With PBEsol ΔSCF on r2SCAN+rVV10 geometries, we obtain for an O atom (bonded to Al and 2 Ru of the surface; one of 3 alike) of reacted O3 (split into 3 × O (on Al and Ru)) on bare, unpassivated (110) RuAl (θ = 1.00 nm⁻²) (remark: not checked against measurements; other products may be lower) an O 1s XPS chemical shift referenced to O bonded to O in gas-phase O3, with the work function of the surface without adsorbate added of -6.98 eV.
Calculations on a free-standing (101) film of 8 cation layers cut from polar orthorhombic (Pca21) ZrO2 (polar axis c, at +1.5% biaxial strain, bare) with LDA on r2SCAN+rVV10 geometries (remark: not checked against measurements) yield an energy of the equally strained parent crystal relative to the unstrained bulk monoclinic (P21/c) phase of 77.5 meV per cation.